Simulation summary

r2SCAN meta-GGA run on Co2In4Sc5 (Pbam) finished: average Bader charge of Sc = 1.40 e, average Bader charge of Co = -1.42 e, average Bader charge of In = -1.04 e
r2SCAN meta-GGA run on monoclinic B2Mg2O5 finished: E_form = -2.85 eV atom⁻¹
r2SCAN meta-GGA run on Ca4Ni2RhC5 (C2/m) finished: E_form = -0.28 eV atom⁻¹
r2SCAN meta-GGA run on Ge2O7PuYb (C2) finished: modulus of the Yb atomic spin moment with SO coupling = 0.57 Bohr magnetons, modulus of the Pu atomic spin moment with SO coupling = 3.95 Bohr magnetons
GW (G₀W₀@r²SCAN) run on Al3NO3 (Pnma) finished: calculated Eg = 7.18 eV
r2SCAN meta-GGA run on Al3Sc5Zr (P63/mcm) finished: partial DOS of Sc 3d states at EF per eV and Sc atom = 1.12, partial DOS of Zr 4d states at EF per eV and Zr atom = 0.70, partial DOS of Al 3p states at EF per eV and Al atom = 0.21
r2SCAN meta-GGA run on S2SbV (C2/c) finished: V–S nearest-neighbor distance = 2.38 angstrom, Sb–S nearest-neighbor distance = 2.72 angstrom
r²SCAN+U run on FrCe(SO4)2 (P-3) finished: effective mass of electrons = 42.00 m_e
HSE06 hybrid DFT run on Mo3Se2Te6W (P-6m2) finished: calculated Eg = 0.77 eV
r²SCAN shifted to the HSE06 gap run on AgScSnS4 (Imma) finished: calculated optical absorption onset relative to Eg = 0.12 eV, energy at which direct absorption first reaches 10 per micrometre = 2.63 eV, coefficient of direct absorption for 589 nm light = 4.4 per μm, ideal solar cell efficiency for a 0.5 μm thick absorber with direct absorption only = 26.3 %
r2SCAN meta-GGA run on BaGa12Pt6 (R-3m) finished: CIELAB lightness = 80, CIELAB a* = 1, CIELAB b* (+ yellow, − blue) = -1, chroma C* = 1
r2SCAN meta-GGA run on CsIrO8P2 (C2/m) finished: m*h,b = 5.3 m_e, mh* (∥ a) = 7.4 m_e